crystal  space group  case  functional  remark  result
Ni3Si  Pm-3m  -  PBEsol  -  mean Fermi velocity 1.666 10⁵ m/s
NbTaAsP  Imm2, orthorhombic  under uniaxial strain of +2% in the [100] direction, other dimensions fixed  PW91  -  mean Fermi velocity 3.127 10⁵ m/s
ZrY2Ba  P-6m2, hexagonal  -  TPSS  doubtful  mean Fermi velocity 2.442 10⁵ m/s
Ni2NH  P-4m2, tetragonal  external pressure of 8 GPa  r2SCAN  -  mean Fermi velocity 1.806 10⁵ m/s
L12 Ni3Ge  Pm-3m, cubic  same cell size and shape as Ni3Mn  PBE+D2  -  mean Fermi velocity 1.651 10⁵ m/s; largest spin moment on one atom 0.000 μB
SnAl3  Cmmm  -  r2SCAN  doubtful  mean Fermi velocity 11.84 10⁵ m/s
Hf2SiGe  Pmmm  -  PBE  doubtful  mean Fermi velocity 4.818 10⁵ m/s
NiPtFeMn  Pmmm, orthorhombic  -  PBEsol  doubtful  mean Fermi velocity 2.951 10⁵ m/s
GdBa  Pm-3m, cubic  (001) in-plane biaxial strain of +2%, no out-of-plane cell relaxation  LDA  -  mean Fermi velocity 1.300 10⁵ m/s; largest spin moment on one atom 6.817 μB; energy relative to the unstrained cell 3.680 meV/atom; mean in-plane stress, positive in tension 0.739 GPa
NbTiN2  P4/mmm, tetragonal  -  rev-vdW-DF2  doubtful  mean Fermi velocity 7.419 10⁵ m/s
SnZnTa2  Pmmm, orthorhombic  biaxial ε∥ = +1.6%, (001) plane  LDA  doubtful  mean Fermi velocity 4.361 10⁵ m/s
CrZrN2  P-6m2, hexagonal  -  PBE  -  mean Fermi velocity 1.630 10⁵ m/s
Pt2CuIn  P4/mmm  -1% uniaxial strain along [100]  PW91  doubtful  mean Fermi velocity 5.748 10⁵ m/s
Hg2AgAu  Fm-3m, cubic  same cell size and shape as AuAgGa2  PBE  doubtful  mean Fermi velocity 12.54 10⁵ m/s
Mn2OTe  R-3m, rhombohedral  -  PBE  -  mean Fermi velocity 2.521 10⁵ m/s; largest spin moment on one atom 3.699 μB
GaSi2  P-3m1, trigonal  same cell size and shape as GaAl2  PW91  doubtful  mean Fermi velocity 11.32 10⁵ m/s